First-principles data

r²SCAN predicts that the Σ11 (441)/(-2-25)[1-10] asymmetric tilt grain boundary in CsCl-type RuAl has a minimum Al–Al separation of 2.45 Å, a d_min(Al-Ru) of 2.32 Å and a minimum Ru–Ru separation of 2.67 Å.